* a-InGaZnO4 at a low density of 5.53 g/cm³, Zn atom (bonded to 4 O and 1 H; to 5 O without the defect; 1.77 Å from the defect) at an O vacancy holding one H (charge +1; as H on metal; the missing O was bonded to 1 In, 1 Ga and 1 Zn; nearest metals Ga at 1.7 Å, Zn at 2.0 Å, In at 2.3 Å, Ga at 2.8 Å and Ga at 3.3 Å): HSE06 on r2SCAN geometries (remark: such values missed their lab check; a learned potential made the glass; includes a lasting rearrangement of the glass) quadrupole coupling C_Q of ⁶⁷Zn 18.1 MHz